formula & case & functional & remark & result \\
\hline
TiF2 adsorbate on γ-phase TiAl(110) with Al termination & - & RPBE//rev-vdW-DF2 & the same calculation in rev-vdW-DF2 missed its lab check; may include the slab's own magnetism & energy of formation from Ti(s), HF(g) and H2(g) -3.56 eV \\
O vacancy in the near-interface region of amorphous HfO2 on a single MoS2 layer & 4.2 Å from interface 1 on the amorphous HfO2 side, site bound to 3 Hf, Fermi energy at the valence band edge of the MoS2 monolayer, chemical potential from molecular O2 & r²SCAN+rVV10 & one site in one model; not checked against measurements & formation energy (q = +1) 4.02 eV; formation energy (q = 0) 6.36 eV \\
SiI3 on Si/Ti-terminated Ti5Si3(0001) & - & rev-vdW-DF2 & this method missed its lab check; the program warned about an electronic state; some starts fell apart, so it may be short-lived & formation energy taking HI(g), SiH4(g) and H2(g) as reference states -5.54 eV \\
interstitial H near the interface of amorphous Hf0.5Zr0.5O2 on amorphous SiO2 & 4.5 Å into the amorphous Hf0.5Zr0.5O2 from interface 1, bonded to 1 O at charge +2, bonded to 1 Hf + 1 Zr at charge -2, Fermi level at the VBM of amorphous Hf0.5Zr0.5O2, against H2 molecules & DFT-HSE06 & one site in one model; not checked against measurements & formation energy (q = +2) -3.85 eV; formation energy (q = +1) -3.61 eV; formation energy (q = -2) 9.44 eV \\
interstitially incorporated O2 molecule in amorphous-phase InGaZnO4 & next to a cavity, relaxed structure at charge 0: triplet-state O2, first O not metal-bound, second O bound to Zn at 2.25 Å, EF = EC, O2 gas reference & DFT-r2SCAN & a learned potential made the glass; not checked against measurements, and a related check on crystals missed; without dispersion; one site in one model & defect formation energy, q = 0 1.12 eV; defect formation energy, q = -1 0.59 eV; defect formation energy, q = -2 0.42 eV \\
CNH adsorbed on Pt(111) & - & rev-vdW-DF2 & this method missed its lab check & formation energy taking CH4(g), NH3(g) and H2(g) as reference states 1.62 eV \\
cyclo[CCCCHCHCH] adsorbed on Si-terminated tetragonal WSi2(112) & - & RPBE//rev-vdW-DF2 & the same calculation in rev-vdW-DF2 missed its lab check & formation energy referenced to gas-phase CH4 and H2 8.14 eV \\
V_O near the a-Al2O3/a-InGa3Zn2O8 interface & with the Fermi level at the a-InGa3Zn2O8 VBM and O2 molecules as reference state, 1.6 Å into a-InGa3Zn2O8 from interface 2, bonds to 1 gallium and 2 zinc & DFT-HSE06 & one site in one model; not checked against measurements & formation energy (q = +1) 0.96 eV; formation energy (q = 0) 3.54 eV \\
interstitial H near the interface of Si3N4 on Si(001) & 1.5 Å into the amorphous Si3N4 from interface 1, bonded to 1 N at charge +1, bonded to 1 Si at charge -1, Fermi level at the VBM of Si, against H2 molecules & DFT-r2SCAN & one site in one model; not checked against measurements & formation energy (q = +1) -0.06 eV; formation energy (q = -1) 1.35 eV \\
further H atom added to Mo(321) with an existing H coverage of 7.8 atoms nm⁻² & slab area 1.67 × 10⁻¹⁴ cm² per cell & optB88-vdW//rev-vdW-DF2 & the same calculation in rev-vdW-DF2 missed its lab check on clean surfaces & ΔEf (vs. H2(g)) -0.65 eV \\
Al(N(CH3)3) adsorbed on Rh(111) & - & r²SCAN+rVV10//rev-vdW-DF2 & the same calculation in rev-vdW-DF2 missed its lab check; the slab's lower magnetic state isn't used & formation energy relative to Al(s), CH4(g), NH3(g) and H2(g) 0.01 eV \\
TaH2 adsorbed on the N-terminated (10-11) surface of ε-TaN & - & r²SCAN+rVV10//rev-vdW-DF2 & the same calculation in rev-vdW-DF2 missed its lab check & formation energy relative to Ta(s) and H2(g) -0.60 eV \\